the gas-phase dissociative ionization e⁻ + ZrCp(NH2) → Zr(NH2) + Cp⁺ + 2 e⁻ was studied in r2SCAN-D4//ωB97X-D3(BJ) (remark: not checked against measurements; a ground state's spin is unsure), where its thermochemical threshold at 0 K equals 12.76 eV.
Within r2SCAN-D4//ωB97X-D3(BJ), the gas-phase ion-pair formation e⁻ + SiPh → Si⁺ + Ph⁻ + e⁻ (remark: not checked against measurements) is found to have a thermochemical threshold at 0 K of 10.82 eV.
the gas-phase dissociative electron attachment e⁻ + AuMe(PF3) → Au(PF3) + CH3⁻ was studied in ωB97M-V//ωB97X-D3(BJ) (remark: not checked against measurements), where its thermochemical threshold at 0 K equals 3.27 eV.
the reaction NbO(OH)(g) + e⁻ → Nb(OH)⁺(g) + O(g) + 2e⁻ was studied in r2SCAN-D4//ωB97X-D3(BJ) (remark: not checked against measurements), where its thermochemical threshold at 0 K equals 14.17 eV.
Within r2SCAN-D4//ωB97X-D3(BJ), the gas-phase dissociative ionization e⁻ + Zr(NMe2)2(OH)2 → Zr(NMe2)2(OH)⁺ + OH + 2 e⁻ (remark: not checked against measurements) is found to have a thermochemical threshold at 0 K of 10.73 eV.
fragmentation of a free Cu(C2H4) molecule into C2H4⁺ + Cu⁻ by inelastic electron scattering was studied in PBE0-D3(BJ)//ωB97X-D3(BJ) (remark: not checked against measurements), where its thermochemical threshold at 0 K equals 9.36 eV.
Within B2GP-PLYP-D3(BJ)//ωB97X-D3(BJ), gas-phase dissociative attachment (e + CH2FCN → CN + CH2F⁻) (parent molecule: fluoroacetonitrile) (remark: not checked against measurements) is found to have a thermochemical threshold at 0 K of 4.98 eV.
the gas-phase dissociative ionization e⁻ + isoprene → CH3C(CH2)CCH2 + H⁺ + 2 e⁻ (parent molecule: 2-methyl-1,3-butadiene) was studied in B2GP-PLYP-D3(BJ)//ωB97X-D3(BJ) (remark: this method's mean absolute error is over its lab check's limit), where its thermochemical threshold at 0 K equals 17.82 eV.
dissociative electron capture by gaseous ScH2(OH) to give ScH(OH)⁻ and atomic hydrogen was studied in ωB97M-V//ωB97X-D3(BJ) (remark: not checked against measurements), where its thermochemical threshold at 0 K equals 2.49 eV.
Within r2SCAN-D4//ωB97X-D3(BJ), the gas-phase dissociative ionization e⁻ + Mo(iPrCp)H2 → Mo(iPrCp)H + H⁺ + 2 e⁻ (remark: not checked against measurements; a ground state's spin is unsure) is found to have a thermochemical threshold at 0 K of 16.43 eV.
the electron-induced cleavage of a free Ti(SH)4 molecule into neutral Ti(SH)3, the SH⁺ fragment ion and 2 outgoing electrons was studied in PBE0-D3(BJ)//ωB97X-D3(BJ) (remark: not checked against measurements), where its thermochemical threshold at 0 K equals 13.37 eV.
the gas-phase dissociative electron attachment e⁻ + Si(NEt2)(OMe)3 → Si(NEt2)(OMe)2 + OCH3⁻ was studied in B2GP-PLYP-D3(BJ)//ωB97X-D3(BJ) (remark: not checked against measurements), where its thermochemical threshold at 0 K equals 3.75 eV.
Within CCSD(T)//ωB97X-D3(BJ), the gas-phase dissociative electron attachment e⁻ + Ti(OMe) → Ti⁻ + OCH3 (remark: not checked against measurements; a ground state's spin is unsure) is found to have a thermochemical threshold at 0 K of 3.99 eV.
Within r2SCAN-D4//ωB97X-D3(BJ), the gas-phase dissociative ionization e⁻ + InCl2(dmp) → InCl2 + dmp⁺ (rearranged) + 2 e⁻ (dmp: 3-dimethylaminopropyl) (remark: not checked against measurements) is found to have a thermochemical threshold at 0 K of 8.37 eV.
Within CCSD(T)//ωB97X-D3(BJ), the gas-phase reaction e + In(OH2) → In⁺ + H2O + 2e (remark: not checked against measurements) is found to have a thermochemical threshold at 0 K of 5.86 eV.
the gas-phase dissociative electron attachment e⁻ + MnMe(CO)3 → MnMe(CO)2⁻ + CO was studied in PBE0-D3(BJ)//ωB97X-D3(BJ) (remark: not checked against measurements; the double hybrid and the other functionals disagree; a ground state's spin is unsure), where its thermochemical threshold at 0 K equals -0.60 eV.